[rev-vdW-DF2] CH3CH2I adsorbed on Ir(111) precovered with 1.9 (MeCp) per nm², 1.61 nm² cell: shortest bond from adsorbate I to surface Ir = 2.67 Å, C-H bond length within the adsorbate = 1.10 Å, C-C bond length within the adsorbate = 1.51 Å, C-I bond length within the adsorbate = 2.22 Å